Simulation summary

At the PBEsol on r2SCAN+rVV10 geometries level, a Pca2_1 ZrO2 (001) slab in vacuum (6 cation layers) (polar axis c, at +3% biaxial strain, bare, faces named by its polarization as cut) (remark: not checked against measurements; the film left that phase as it relaxed, and what it became depends on the search) shows a slab excess energy over the equally strained bulk, divided by the combined area of both faces of 1.145 J/m2, an excess energy over the strain-free bulk monoclinic polymorph (P21/c) of 475.7 meV per cation and an E_vac at the face with positive polarisation charge referenced to E_vac at the face with negative polarisation charge of -0.01 eV.
According to rev-vdW-DF2, the band of the rock of CH3 bonded to C (mixed with the N-C stretch of CH2 bonded to C and N; the 3rd highest in wavenumber of 4 such; 2 modes per cell) at the reacting site after the step O-H* + Hf(NEtMe)4 → O-Hf(NEtMe)3* + HNEtMe on a-SiO2 surface at a coverage of 4.1 OH/nm² (1.5 nm² cell) (remark: not checked against measurements; one small patch, and a learned potential made the glass; the product may have lower forms) has an out-of-plane IR intensity per cell of 4.5 km/mol.
At the HSE06 level, HfO2 in the tetragonal P42/nmc structure with Be replacing 3.12% of the cations, charge-balanced by vacancies on 1.56% of the O sites (stress-free, one quasi-random Hf31BeO63 cell) (remark: not checked against measurements; the tetragonal cell is distorted, and is tetragonal only on average; the cell is held, and may deform if free) shows a one third of the trace of the optical dielectric tensor of 4.36.
At the transition-state theory on ωB97M-V//r2SCAN+rVV10 level, the reaction N-H* + TiCl4 → N-TiCl3* + HCl at a full inhibitor layer of acetylacetone (enol) (bound by Hacac + NH2* → C5H7O2* + NH3; 3.4 per nm²), less one molecule per cell, on non-crystalline Si3N4 with 4.3 surface NH2 and 4.3 surface NH per square nanometer (1.16 nm² cell, gas at 10 Pa) (remark: not checked against measurements; its edge-sharing tetrahedra may be unusually reactive; one patch of a glass that a learned potential made; the slab has a lower form; with estimated vibrations) shows an Arrhenius activation energy for reaction from the adsorbed state (250 °C) of 1.82 eV, a decadic logarithm of the rate coefficient in s⁻¹ for reaction out of the adsorbed state at 250 °C of -4.4, a lg(k_rev/s⁻¹), T = 250 °C of 11.9 and a log10 of the reactive sticking probability at 250 °C of -12.8.
According to r2SCAN, a substitutional platinum impurity at the copper site in CuAl2 (copper dialuminide) (I4/mcm, no. 140) (remark: not checked against measurements) has a dissolution energy of Pt with elemental bulk Pt and Cu as reference states of -1.77 eV.
At the HSE06 + Boltzmann transport with a constant mean free path level, fluorite-type nickel disilicide (r2SCAN structure) (remark: not checked against measurements) shows a transverse ordinary magnetoresistance Δρ/ρ0 (three-axis mean, B × mean free path = 100 T·nm) of 1.0 %, a transverse ordinary magnetoresistance Δρ/ρ0 (three-axis mean, B × mean free path = 1000 T·nm) of 34 %, a longitudinal orbital MR (three-axis average, field × mean free path = 100 T nm) of 0.65 % and a longitudinal orbital MR (three-axis average, field × mean free path = 1000 T nm) of 12 %.
According to r2SCAN-D4//ωB97X-D3(BJ), the gas-phase dissociation ZnCl(OEt) → Zn(OEt) + Cl (remark: not checked against measurements) has a bond dissociation energy at 0 K of 4.44 eV.
According to r2SCAN on r2SCAN+rVV10 geometries, an m-Hf0.5Zr0.5O2 (-101) slab in vacuum (P21/c, 8 cation layers) (Hf and Zr in alternate planes, with 3 × (O added as a peroxide) on each face per 35 Å² cell) (remark: not checked against measurements) has a surface energy γ (mean of both faces, relative to the crystal and free O2 at 0 K) of 2.20 J/m2, a ΔE vs. bulk m-phase (P21/c) and free O2 at 0 K of 602.2 meV per cation, an energy change on O2 uptake by the bare film to form peroxide, per oxygen atom added (negative if favored) of 0.492 eV and a magnitude of the vacuum-level step across the film of 0.00 eV.
At the ωB97X-D3(BJ) level, the TiI4···H2O2 precursor complex on the gas-phase protolysis pathway to Ti(OOH)I3 + HI (singlet) shows a molar entropy at 298 K and 1 bar referenced to the isolated reactants of -142.4 J/(mol K) and a net charge of the first reactant fragment from Hirshfeld population analysis of -0.12 e.
At the r2SCAN on HSE06 geometries level, zinc on the gallium site in InGaZnO4 (IGZO) (P2/m, no. 10) (Ga and Zn ordered in rows, charge 0, spin 1/2, about Cs symmetry, nucleus: O with 1 Zn at 2.00 Å and 3 In at 2.16 to 2.17 Å, 2.89 Å from the atom with the most spin, mean of 2 alike) (remark: in a test radical the isotropic part was over 25% off the all-electron value) shows a ¹⁷O A_iso of -8.14 MHz and a uniaxial hyperfine constant b of the oxygen-17 nucleus (A∥ = a + 2b) of -7.92 MHz.
According to DD-RSH-CAM, a substitutional iron impurity at the boron site in hexagonal boron nitride (remark: this method missed its lab check on levels) has a PL FWHM (300 K, hole capture, initial charge -1) of 0.61 eV.
According to optB88-vdW//rev-vdW-DF2, CF3C(O)2CHC(CF3)O on Cu(111) (remark: the same calculation in rev-vdW-DF2 missed its lab check) has an E_f (vs. H2O(g), CH4(g), HF(g), H2(g)) of 9.46 eV.
At the RPBE level, ordered Al-for-Ga substitution (1 per 2 Ga sites) in GaN (gallium nitride) (P6_3mc, no. 186) (wurtzite structure, neutral GaAlN2 cell of symmetry P3m1, Al fills whole (0001) planes, in tension along [0001], other stresses relaxed) shows a tensile Cauchy stress σ at a strain of 1% of 3.24 GPa, a tensile Cauchy stress σ at a strain of 2.5% of 8.06 GPa, a tensile Cauchy stress σ at a strain of 5% of 15.7 GPa, a tensile Cauchy stress σ at a strain of 7.5% of 22.4 GPa, a tensile Cauchy stress σ at a strain of 10% of 27.5 GPa and a tensile Cauchy stress σ at a strain of 12.5% of 30.2 GPa.
At the r2SCAN+rVV10 level, the etch step *NbF + *F → NbF2(g) (the Nb is an adatom, and takes F from the terrace) on Nb(110) + 0.8 F nm⁻² (terrace) (1.23 nm² cell) shows a zero-point-energy contribution to the activation barrier of -0.01 eV.
At the PBE0-D3(BJ)//ωB97X-D3(BJ) level, gaseous WF5(NCO) (name: pentafluoro(isocyanato)tungsten) (remark: not checked against measurements) shows an IP_vert of 12.29 eV, an adiabatic ionisation energy of 11.29 eV, a vertical electron affinity of 2.82 eV, an adiabatic electron affinity of 3.17 eV and a first VDE of the corresponding monoanion of 3.73 eV.
According to r2SCAN-D4//ωB97X-D3(BJ), the ionizing collision of an electron with a free OsF6 molecule producing OsF5 + F⁺ + 2e (remark: not checked against measurements) has a thermochemical threshold Eth(0 K) of 21.48 eV.
At the r2SCAN on r2SCAN+rVV10 geometries level, reacted Mo(CO)6 (split into C5MoO5 (on Al and Ru) and CO (on Al and Ru)) on clean (110)-oriented RuAl surface (coverage 1.00 per nm²) (remark: other products may be lower) shows a Φ (with adsorbate) of 5.58 eV.
According to LDA, AlN (wurtzite), Sc content 16.7% of cation sites ((0001) film at 0% biaxial strain, one quasi-random Al40Sc8N48 cell) (remark: not checked against measurements) has a lattice parameter a of 3.163 angstrom and a unit-cell parameter c of 4.952 angstrom.
At the PBE0-D3(BJ)//ωB97X-D3(BJ) level, the gas-phase dissociative ionization e⁻ + RhMe(CO)4 → RhMe(CO)3 + CO⁺ + 2 e⁻ (remark: not checked against measurements) shows a thermochemical threshold Eth(0 K) of 14.62 eV.
According to rev-vdW-DF2//r2SCAN+rVV10, the etch step *ReO + *O → ReO2(g) (the Re is an adatom, and takes O from the terrace) on Re(0001) with 3.8 O per nm² on its terrace (1.05 nm² cell) (remark: not checked against measurements) has an E_act of 0.57 eV and a reverse barrier height referenced to the adsorbed products of 0.39 eV.
According to rev-vdW-DF2//r2SCAN+rVV10, the reaction Ga* + 3 F* + 2 HNMe2(g) → Ga vacancy + GaF(NMe2)2(g) + 2 HF(g) at a top Ga atom (originally bonded to 5 F) on 5-coordinated surface site of GaF3 (01-12) (2.01 nm² cell) (remark: r2SCAN+rVV10 missed its lab check on which materials etch) has an overall reaction energy per removed atom of 4.41 eV.
According to r2SCAN, monoclinic (P21/c) Hf0.5Zr0.5O2 with In on 3.12% of the cation sites and Ta on 3.12% of the cation sites (stress-free, one quasi-random Hf15Zr15InTaO64 cell) has a one third of the trace of the static dielectric tensor at fixed strain of 19.0, a lowest principal clamped static permittivity ε^S of 15.7, an intermediate principal static dielectric constant at constant strain of 19.8 and a greatest principal value of the static relative permittivity tensor at zero strain change of 21.6.
According to r2SCAN+rVV10, Bi on S's site in free-standing monolayer 1T-SnS2 (remark: a lower bound, as the guest's own compounds aren't counted; not checked against measurements) has an E_f(q = 0), Sn-rich, μ_Bi = μ(solid Bi) of 1.70 eV and an E_f(q = 0), S-rich, μ_Bi = μ(solid Bi) of 2.39 eV.
According to r2SCAN with HSE06 band edges + a polaron self-interaction correction, a substitutional hafnium impurity at the lead site in Pb2ZrTiO6 (PZT 50/50) (R3m, no. 160) (on the 3a site with 9 O neighbours at a mean 2.77 Å) (remark: a lower state may be missing; spin-orbit coupling matters here, and is left out; less sure for a partly filled d or f shell; the host's gap is unsure) has a (+2/+1) thermodynamic transition level above the valence band edge of 3.17 eV and a (+2/+1) thermodynamic transition level below the conduction band edge of 0.71 eV.